NbTaHfC3 (space group P4mm, tetragonal) by r2SCAN -> electronic density of states near the Fermi level (within about 0.4 eV) 0.286 states/eV per atom
Ti2TaN3 (space group P31m, trigonal) by r2SCAN+SOC -> electronic density of states near the Fermi level (within about 0.4 eV) 0.650 states/eV per atom
Ta2Al3Sn (space group Fmmm) by vdW-DF-cx -> electronic density of states near the Fermi level (within about 0.4 eV) 0.419 states/eV per atom
MnMoNbTa (space group Imm2, orthorhombic) by r2SCAN -> electronic density of states near the Fermi level (within about 0.4 eV) 0.648 states/eV per atom
Ir2VTaO8 (space group Immm, orthorhombic) by r2SCAN+rVV10 -> electronic density of states near the Fermi level (within about 0.4 eV) 0.305 states/eV per atom, spin polarisation of the electronic states near the Fermi level 26.30 %, highest spin moment of any atom 1.073 Bohr magnetons
Ni6Ru3WMo2 (space group C2/m, monoclinic), -1.2% biaxial strain in the (001) plane by vdW-DF2 -> electronic density of states near the Fermi level (within about 0.4 eV) 1.005 states/eV per atom, E(ε) − E(0) 5.488 meV per atom, average in-plane stress (tensile positive) -5.179 GPa
PtSi2 (space group Fm-3m) by WC -> electronic density of states near the Fermi level (within about 0.4 eV) 0.317 states/eV per atom
TaVCu6Zn4 (space group I4/mmm), +3.6% shear strain between [110] and [001] by LDA -> electronic density of states near the Fermi level (within about 0.4 eV) 0.499 states/eV per atom
Al3Ni6Ti2Ta (space group Immm, orthorhombic) by r2SCAN -> electronic density of states near the Fermi level (within about 0.4 eV) 0.710 states/eV per atom, highest Γ-point phonon frequency of the simulation cell 337.2 cm^-1, formation energy referenced to the Fm-3m phases of TiNi2Al and TaNi2Al 1.033 meV per atom
Ni4InSn7 (space group Amm2) by r2SCAN+rVV10 -> electronic density of states near the Fermi level (within about 0.4 eV) 0.398 states/eV per atom
IrSn2 (space group Fm-3m) by vdW-DF3-opt1 -> electronic density of states near the Fermi level (within about 0.4 eV) 0.445 states/eV per atom
Ni3Co (space group P4/mmm, tetragonal) by HSE06 -> electronic density of states near the Fermi level (within about 0.4 eV) 0.440 states/eV per atom, spin polarisation of the electronic states near the Fermi level -53.89 %, highest spin moment of any atom 2.169 Bohr magnetons [measured: Ni3Co (Fm-3m): ordered moment 1.9 μB (for Co, neutron diffraction)]
AlRh2Ni (space group P4/mmm) by r2SCAN (remark: doubtful: a missing or small moment may come from starting with too little spin, or none) -> electronic density of states near the Fermi level (within about 0.4 eV) 0.901 states/eV per atom
RhCu5 (space group P2/m) by r2SCAN -> electronic density of states near the Fermi level (within about 0.4 eV) 0.527 states/eV per atom
Bi3Sc4Te (space group Cmmm, orthorhombic) by MS1 -> electronic density of states near the Fermi level (within about 0.4 eV) 0.367 states/eV per atom
In3N2P (space group P3m1, trigonal), +3% uniaxial strain along [11-20], other dimensions held by mBEEF -> electronic density of states near the Fermi level (within about 0.4 eV) 0.063 states/eV per atom